Crystal; Symmetry; Method; Remark; Energy relative to the composition-weighted average of InAl2SbAs2 and InGa2SbAs2 in their Imm2 forms [meV atom⁻¹]
In2Al3GaSb2As4; C2; HSE06; doubtful: it includes the strain energy of another functional's geometry; 6.643
In2AlGa3Sb2As4; C2; PBEsol; -; 7.290